Q: What does r2SCAN with HSE06 band edges give for a V<sub>Se</sub> center in Cu<sub>6</sub>TaNbSe<sub>8</sub> [F-43m] (16e Wyckoff site, (x, y, z) = (0.62, 0.62, 0.62))?
A: The 0–0 transition energy for electron capture starting from charge state +1 is 1.36 eV, the reorganisation energy λ for electron capture by a centre of charge +1 is 0.37 eV, the mean energy of the phonons coupled to electron capture by a center of charge +1 is 9 meV, the lower bound to the Huang-Rhys S factor for electron capture at a centre in charge state +1 is 40.5, the classical nonradiative multiphonon (NMP) barrier for electron capture in charge state +1 is 0.66 eV and the PL band maximum ħω_max for radiative capture of a CBM electron in charge state +1 is 0.99 eV.